Calculated properties

formula & symmetry & case & method & result \\
\hline
MnCrGeO6(100) & P42nm & top layer 3 O, then MnCrGe, from the bulk band edges & r²SCAN+U & ionization energy 8.02 eV \\
ordered In0.5Al0.5P & P-4m2 & point defect Cr_In & r²SCAN with HSE06 band edges & unpaired-electron count n_unp at a net charge of +1 2; unpaired-electron count n_unp at a net charge of 0 3; unpaired-electron count n_unp at a net charge of -1 4; unpaired-electron count n_unp at a net charge of -2 5 \\